Ti3TaRu2 in #123, (110)-oriented surface, 6.5 Å thick film | SOGGA | electronic density of states near the Fermi level (within about 0.2 eV): 0.841 states/eV per atom
ordered Hf0.5Zr0.5Ge in #26, (010)-oriented surface, 5.3 Å thick film | rev-vdW-DF2 | electronic density of states near the Fermi level (within about 0.2 eV): 1.161 states/eV per atom
TiMnSb in #129, (001)-oriented surface, 18.1 Å thick film | GGA-PBEsol | electronic density of states near the Fermi level (within about 0.2 eV): 0.542 states/eV per atom
Ta3TiC2Sn2 in #156, (11-20)-oriented surface, 4.8 Å thick film | HSEsol+SOC | electronic density of states near the Fermi level (within about 0.2 eV): 0.244 states/eV per atom
Ca2Pd4InSn, (10-10) film, about 8 Å thick, with Mg for the outermost Ca | GGA-PBEsol | electronic density of states near the Fermi level (within about 0.2 eV): 0.452 states/eV per atom
ThCr2Si2-type BaRh2As2 in #139, (101)-oriented surface, 11.5 Å thick film | GGA-PBEsol | electronic density of states near the Fermi level (within about 0.2 eV): 0.518 states/eV per atom
MgCe2Cu2 in #127 | HSE | electronic density of states near the Fermi level (within about 0.2 eV): 0.645 states/eV per atom | near-E_F spin polarization: -5.35 % | maximum local spin moment: 1.011 μB
Sc2NiCu6 in #12, (100)-oriented surface, 10.9 Å thick film | r²SCAN | electronic density of states near the Fermi level (within about 0.2 eV): 0.474 states/eV per atom
V4ZnC2S in #187, (11-20)-oriented surface, 6.0 Å thick film | DFT-LDA | electronic density of states near the Fermi level (within about 0.2 eV): 0.893 states/eV per atom
Pd2Te3 in R-3c, (10-11) surface, 11.5 Å film | HISS | electronic density of states near the Fermi level (within about 0.2 eV): 0.382 states/eV per atom
PtZn3 in #139, (100)-oriented surface, 9.5 Å thick film | HSE (remark: doubtful) | electronic density of states near the Fermi level (within about 0.2 eV): 0.198 states/eV per atom
VPt2S3Se3 in #8, two-dimensional crystal, 2-layer-thick film | rev-vdW-DF2 | electronic density of states near the Fermi level (within about 0.2 eV): 0.273 states/eV per atom | near-E_F spin polarization: 72.57 %
Pt2CuZn in #139, (100)-oriented surface, 9.9 Å thick film | r²SCAN+SOC | electronic density of states near the Fermi level (within about 0.2 eV): 0.349 states/eV per atom
CaC6 in #166 | r²SCAN+D3(BJ) | electronic density of states near the Fermi level (within about 0.2 eV): 0.189 states/eV per atom
ordered GaAs0.5Sb0.5 in #4, (100)-oriented surface, 11.4 Å thick film | WC | electronic density of states near the Fermi level (within about 0.2 eV): 0.233 states/eV per atom
HfPd8Al2 in #71, (010)-oriented surface, 10.3 Å thick film | vdW-DF-cx | electronic density of states near the Fermi level (within about 0.2 eV): 0.333 states/eV per atom